First-principles data

Calculations on CrB-type calcium monosilicide(001) (3.9 Å film) with r²SCAN+D3(BJ) yield a WF of 2.8 eV.

With DFT-PBE, we obtain for diamond cubic elemental silicon(111) (Fd3̄m) (9.5 Å film, hydrogen-capped) an electron affinity χ of 3.7 eV.

When Fe (Im-3m) is measured, the mean surface energy is 1.95 J/m². Calculations on bcc elemental iron(111) (7.2 Å film) with EAM (force field) yield a surface energy σ of 2.0 J/m^2.

Calculations on silver cobaltite(112̄0) (R3̄m) (8.5 Å film) with DFT-PBEsol yield a VBM depth below vacuum of 4.5 eV.